Calculated properties

fluorinated α-Al2O3(0001), with 10.2 F per nm², ligand transfer F* + AlCl(CH3)2 → CH3* + AlFCl(CH3), which hands CH3 to a top Al atom (originally bonded to 2 O and 2 F; already with 1 CH3 in place of as many F), 1.37 nm² cell by RPBE//r2SCAN+rVV10 (remark: not checked against measurements; the starting surface has a lower form) → adsorption energy before reaction (negative if bound) -0.65 eV, reaction energy (from the separated reactants to the adsorbed products, before desorption) 1.02 eV
subsurface interstitial B in the ferromagnetic Ni(100) slab, 1.8 B atoms/nm², most stable site up to 2.15 Å deep by BEEF-vdW on rescaled rev-vdW-DF2 geometries (remark: the same calculation in rev-vdW-DF2 missed its lab check on pure metals; a host atom moved far off its site) → absorption energy (B taken from gaseous BH3 minus 3/2 H2, negative if exothermic) -1.22 eV, energy relative to B on the surface 0.23 eV
AlN, point defect Ta<sub>i</sub> by DD-RSH-CAM → distance from the Ta atom to its nearest neighbour, N (charge -2) 2.04 Å
β-Si<sub>3</sub>N<sub>4</sub>(0001) surface terminated with 6.0 OH and 6.0 NH per nm², band of the bend of NH bonded to two Si (mixed with the torsion of OH bonded to Si; the lower in wavenumber of 2 such; 2 modes per cell) at the reacting site before the step O-H* + HfCl4 → O-HfCl3* + HCl, 1.5 nm² cell by HSE06-D3(BJ) (remark: such values missed their lab check in r2SCAN+rVV10) → harmonic wavenumber (intensity-weighted mean) 818 cm-1
initially bare Cu(111), then modified (added O: 9.1 per nm²), recoil ejection of O from the surface, kick along the outward normal to the O atom, which has 4 O-Cu bonds to the surface and lies 1.45 Å below the highest atom, 0.66 nm² cell at 0 K, one trajectory after a recoil of 7.426 eV by r2SCAN molecular dynamics → greatest force pulling the O back 2.93 eV/Å, rise of the O at the greatest force 1.07 Å, angle of its flight from the normal (as the O comes clear) 33 degrees, kinetic energy of its lateral motion (as the O comes clear) 0.36 eV, kinetic energy of the slab (as the O comes clear) 0.47 eV, largest displacement in the slab (as the O comes clear) 0.40 Å
the aqueous cleavage of the Si-Si bond of SiH(SiH3)2-SiH3 (a cluster model of silicon) by OH⁻, no further explicit waters, etchant at 1 mol/L, associative path by DLPNO-CCSD(T)/CBS//B3LYP-D4 plus ωB97M-V/SMD solvation (remark: this method missed its lab check; with so few waters the barrier may be far off) → Gibbs energy barrier at 25 °C (largest rise from the reactants or any minimum reached first) 35.1 kJ/mol, log10 of the Eyring rate per bond in s⁻¹ (25 °C, 1 mol/L of etchant) 6.7
a-In-Zn-O (cation ratio In:Zn = 1:3), Zn atom (bonded to 4 O at 1.96 to 2.05 Å), defect-free, quenched sample 6 by r²SCAN (remark: such values missed their lab check; a learned potential made the glass) → quadrupole coupling C_Q of ⁶⁷Zn 15.5 MHz, field-gradient asymmetry η 0.69
monoclinic (P21/c) ZrO2 with Mg on 3.12% of the cation sites, compensating vacancies on 1.56% of the O sites and uncompensated vacancies on 3.12% of the O sites, stress-free, one quasi-random Zr31MgO61 cell by HSE06 on r2SCAN+rVV10 geometries (remark: not checked against measurements) → energy relative to the polar Pca21 phase -53.9 meV per formula unit
a Ge dangling bond (backed by two Ge and one O) near the interface of SiO2 on Ge(001), 0.6 Å into the Ge from interface 1, total charge 0, reaction: Ge• + HF → Ge-F + H by r²SCAN (remark: one path at one site in one model; not checked against measurements) → reaction energy from separated reactants to separated products 0.96 eV
amorphous In-Ga-Zn-O (In:Ga:Zn = 4:1:1), metal with a share of the trapped electrons at interstitial H (charge -1; with two electrons trapped on metals) by HSE06 ΔSCF on r2SCAN geometries (remark: not checked against measurements; a learned potential made the glass; most sites may ionize in a larger cell; some sites include a lasting rearrangement of the glass; most sites are probably less stable than at charge +1) → scatter (1σ) of the core-level Zn 2p binding-energy shift (over 4 sites where that is Zn) 0.23 eV
a-In-Zn-O (cation ratio In:Zn = 1:2), O atom (bonded to 2 In and 2 Zn; 2.68 Å from the defect) at interstitial H (charge -1; as H on metal; nearest metals Zn at 1.7 Å, Zn at 1.8 Å, In at 2.9 Å, Zn at 3.0 Å and Zn at 3.2 Å) by LAK on r2SCAN geometries (remark: such values missed their lab check; a learned potential made the glass; usually not the lowest form at this charge) → quadrupole coupling C_Q of ¹⁷O 2.31 MHz
Mo(110) surface with a 1/2 ML (2×1) oxygen overlayer in threefold sites, Si atom (bonded to 4 O) of intact adsorbed Si(OEt)4, coverage 0.89 per nm² by RPBE ΔSCF on r2SCAN+rVV10 geometries (remark: its lab check passed, but had no case like this; at best metastable, as a reacted form is lower) → core-level Si 2p3/2 binding energy (from the Fermi level, calibrated to one measured line) 102.89 eV
perovskite BaTiO3 with 1 W for Ti and 1 Ba vacancy in 8 formula units, lowest arrangement found, stress-free, space group R3m, pseudocubic axes a ≤ b ≤ c by r2SCAN+rVV10 (remark: not checked against measurements; the cell is polar, so this may be a frozen ferroelectric's response; includes local shifts around the defects) → ionic polarization from formal charges 20.4 μC/cm²
P21/c HfO<sub>2</sub> with 3.12% of the cations replaced by Y and 3.12% by P, stress-free, one quasi-random Hf30YPO64 cell by HSE06 on r2SCAN+rVV10 geometries (remark: not checked against measurements) → highest filled level relative to the polar Pca21 phase's (aligned at the anions) 0.02 eV, lowest empty level relative to the polar Pca21 phase's (aligned at the anions) -0.07 eV
splitting of adsorbed Al(C2H5)2Cp into adsorbed Al(C<sub>2</sub>H<sub>5</sub>)<sub>2</sub> and adsorbed cyclopentadienyl on Al/Ru-terminated RuAl(110) by harmonic transition-state theory on r2SCAN+rVV10//rev-vdW-DF2 (remark: the same calculation in rev-vdW-DF2 missed its lab check on barriers; the slab's lower magnetic state isn't used) → log10 of the backward rate constant in s⁻¹ (300 °C, per site at unit coverages) 7.3, log10 of the reaction probability per collision from the gas (300 °C) 0.0
monoclinic ZrO<sub>2</sub> (space group #14), Cl<sub>O</sub>–N<sub>O</sub> center, charge -1, spin 1/2, on the O site with 4 Zr at a mean 2.21 Å and the O site with 3 Zr at a mean 2.09 Å, about C1 symmetry, nucleus: Zr with 7 O at 2.04 to 2.31 Å, 3.27 Å from the atom with the most spin by HSE06 (remark: hardly checked against measurements for such a metal; much of the isotropic part may be the PAW potential's error; the isotropic part is numerically unsure by about 3 MHz; the orbital term is left out, and may be large; the isotropic part lacks core polarization) → isotropic ⁹¹Zr hyperfine coupling a 4.39 MHz
amorphous form of Ga<sub>2</sub>O<sub>3</sub>, O atom (bonded to 3 Ga; 2.86 Å from the defect) at an O vacancy (charge 0; the missing O was bonded to 3 Ga; nearest metals Ga at 1.4 Å, Ga at 1.5 Å, Ga at 2.8 Å, Ga at 3.2 Å and Ga at 3.3 Å) by LAK on r2SCAN geometries (remark: such values missed their lab check; a learned potential made the glass) → quadrupole coupling C_Q of ¹⁷O 4.68 MHz
monoclinic HfO2 (space group P21/c), Ti on Hf's site next to interstitial O, charge +1, spin 1/2, about C1 symmetry, nucleus: O with 1 O at 1.36 Å and 3 Hf at 2.17 to 2.75 Å, part of the defect and with the most spin by HSE06 → principal ¹⁷O hyperfine value (smallest in size) 55.3 MHz, principal ¹⁷O hyperfine value (middle in size) 57.6 MHz, principal ¹⁷O hyperfine value (largest in size) -250 MHz, core-polarization part of the isotropic ¹⁷O hyperfine coupling 87.6 MHz
extra Ir atom in organosilicate glass (SiCOH) whose bridges are one-quarter CH<sub>2</sub>, charge +3, Fermi level at mid-gap, mean over cells' lowest sites by r²SCAN (remark: not checked against measurements; the glass is a bond-switching model) → solution energy (against bulk Ir) 11.72 eV, solution energy (against a free Ir atom) 4.61 eV
a-Ga-Zn-O (cation ratio Ga:Zn = 5:1), H atom (of a hydroxyl; nearest O at 0.969 and 2.42 Å; its O has Ga at 1.90 Å (which has 4 O), Ga at 1.90 Å (4 O)) at interstitial H (charge +1; as a hydroxyl; nearest metals Ga at 2.5 Å, Ga at 2.5 Å, Ga at 2.8 Å, Zn at 3.1 Å and Zn at 3.3 Å) by HSE06 on r2SCAN geometries (remark: such values missed their lab check, which had only other elements; a learned potential made the glass) → quadrupole coupling C_Q of ²H 0.285 MHz, field-gradient asymmetry η 0.09
bare 4H-SiC(11-20), surface C atom (bonded to 3 Si, and to C of the adsorbate; level with the adsorbate-free surface's top heavy atom) beside reacted acetylacetone (enol) (split into C5H7O2 (on C and Si) and H (on C)), coverage 0.93 per nm² by HSE06 ΔSCF on r2SCAN+rVV10 geometries (remark: other products may be lower) → core-level C 1s binding energy (from the vacuum level of the adsorbate-free surface, calibrated to one measured line) 288.54 eV, core-level C 1s binding-energy shift (relative to the substrate's own line) 0.64 eV
amorphous In-Ga oxide (In:Ga = 1:2), Ga atom (bonded to 4 O; 3.34 Å from the defect) at an O vacancy with two H 3.5 and 4.1 Å away (charge 0; as two H on metals; the missing O was bonded to 1 In and 2 Ga; the metals nearest to the vacant site are Ga at 2.0 Å, In at 2.0 Å, Ga at 2.3 Å, In at 3.0 Å and In at 3.5 Å) by HSE06 on r2SCAN geometries (remark: such values missed their lab check; a learned potential made the glass) → quadrupole coupling C_Q of ⁷¹Ga -13.8 MHz
P diffusion along the coincidence interface of Ru(0001) with O-terminated α-quartz SiO2(0001), matched at 13:4 surface cells, rotated by 13.9°, SiO2 strained by -0.9% and -0.9% by PBEsol (remark: the same calculation in r2SCAN missed its lab check; an idealized interface) → energy of the substitutional P above the most stable state of P there 0.29 eV, energy of the pair of substitutional P and a vacancy on Ru sites above the most stable state of P there 0.28 eV, energy of the P interstitial or interstitialcy above the most stable state of P there 0.00 eV
amorphous In-Ga-Zn-O (In:Ga:Zn = 2:3:1), Ga atom (bonded to 4 O; to 5 O without the defect; 2.37 Å from the defect) at an O vacancy holding one H (charge +1; as H on metal; the missing O was bonded to 2 In and 2 Ga; nearest metals Ga at 1.9 Å, Ga at 2.4 Å, In at 2.4 Å, In at 2.8 Å and In at 3.4 Å) by r²SCAN (remark: such values missed their lab check; a learned potential made the glass) → quadrupole coupling C_Q of ⁷¹Ga 15.0 MHz, field-gradient asymmetry η 0.68